Calculated properties

DFT (LDA) predicts that Cs2CdGeS2O2 (space group C2) (remark: doubtful: it includes the strain energy of another functional's geometry) has a ΔH$_{mix}$ relative to Cs$_2$CdGeO$_4$ (I-4) and Cs$_2$CdGeS$_4$ (I-4) of 57.59 meV per atom. DFT-PBEsol predicts that Cs$_2$CdGeS$_3$O (space group #1) (remark: doubtful: the cell and its end members may not have kept one structure) has a ΔH$_{mix}$ relative to Cs$_2$CdGeO$_4$ (I-4) and Cs$_2$CdGeS$_4$ (I-4) of 8.134 meV per atom.